Computed values

r²SCAN gives CsSbTe₂ [R3m, #160] a CBM effective mass of 0.16 m₀. HSE06+D3 gives C₂Cl₄N₃P [Cmcm, #63] (at p = 1.5 GPa) a CBM effective mass of 3.05 m₀. r²SCAN predicts that Ba₄O₁₂TiZr₃ [P4/mmm, #123] (at p = 4 GPa) has a CBM effective mass of 0.76 m₀. LDA predicts that beta-quartz O₂Si (ε_[0001] = +1.6%, uniaxial) has a CBM effective mass of 0.53 m₀. In experiments on O2Si (amorphous), the electron mass is 0.5 m_e (film, tunnelling effective mass, thermally grown thin oxide, Fowler-Nordheim tunnelling). PBEsol gives As₄CaMg₅ [P3̄m1, #164] ((0001) plane strained biaxially by +2%, remaining dimensions unchanged) a CBM effective mass of 0.35 m₀. SCAN predicts that MnWO4 [P2/c] (remark: doubtful) has a CBM effective mass of 2.36 m₀. PBEsol gives Al₃As₂Ga₃P₄ [P3m1, #156] a CBM effective mass of 0.35 m₀. LDA gives Ba₂CdO₃ [I4/mmm, #139] (lattice fixed to that of Sr₂CdO₃) (remark: doubtful) a CBM effective mass of 0.55 m₀. BLYP+D3 gives NaLiZnS2 [P3m1] (+1.5% biaxial strain in the (0001) plane) a CBM effective mass of 0.20 m₀. MVS predicts that LaSeBr [Pnma] has a CBM effective mass of 1.01 m₀. r²SCAN gives BaPb2Ta2O8 [R3m] a CBM effective mass of 1.02 m₀. r²SCAN+D3(BJ) predicts that C₂Cl₂FNS [P2₁2₁2₁, #19] (+3.6% (001) biaxial strain) has a CBM effective mass of 2.83 m₀. PBEsol gives Mg3LuAl2N3O3 [C2/m] a CBM effective mass of 0.27 m₀. vdW-DF predicts that Cd₂InLiSe₄ [I4̄2m, #121] has a CBM effective mass of 0.15 m₀. PBEsol predicts that B8 MgTe (+3% (0001) biaxial strain) has a CBM effective mass of 0.28 m₀. r²SCAN+D3(BJ) predicts that HfPtSe₄ [P1, #1] (remark: doubtful) has a CBM effective mass of 0.71 m₀. HSE06 gives catangasite (Ca₃Ga₃O₁₄Si₂Ta) a CBM effective mass of 0.66 m₀. PBEsol gives CeFN [R3̄m, #166] (remark: doubtful) a CBM effective mass of 5.83 m₀. optB88-vdW gives CSe₂ [Pa3̄, #205] (remark: doubtful) a CBM effective mass of 2.12 m₀. LDA predicts that C₂₈H₁₆N₂ [C2/c, #15] (shear strain of +3.6% between the [010] and [001] directions) (remark: doubtful) has a CBM effective mass of 4.24 m₀. r²SCAN+D3(BJ) gives CN₂OSe₂ [P2₁2₁2₁, #19] a CBM effective mass of 1.25 m₀. HSE06+D3(BJ) predicts that C₄Cl₃CoGeO₄ [R3, #146] has a CBM effective mass of 2.44 m₀. HSE06 predicts that Al₂BaGa₂O₇ [P6₃/m, #176] (at p = 3 GPa) has a CBM effective mass of 0.38 m₀. r²SCAN+D3(BJ)-ATM gives C₂₂H₁₈N₄O₆S₂ [P2₁/c, #14] (ε_[100] = +0.5%, uniaxial) (remark: doubtful) a CBM effective mass of 4.95 m₀.